Computed values

At the HSE06 on r2SCAN geometries level, an O vacancy holding two H (charge +1; as two H on metals; the missing O was bonded to 3 In and 1 Zn; nearest metals In at 2.0 Å, Zn at 2.1 Å, In at 2.3 Å, In at 2.5 Å and Zn at 3.6 Å) in amorphous indium gallium zinc oxide with an atomic ratio of In:Ga:Zn = 2:1:2 (remark: not checked against measurements; a learned potential made the glass; the structure isn't a minimum in HSE06; this form is never the stable one in HSE06) shows an In, Ga and H hyperfine-induced ESR width (SD of the full spectrum about its centre) of 32.9 mT, an rms width of the whole ESR spectrum from In, Ga and H hyperfine coupling with the dominant nucleus omitted of 19.1 mT and a spin delocalization (participation ratio, fraction of the ~160-atom cell) of 0.040.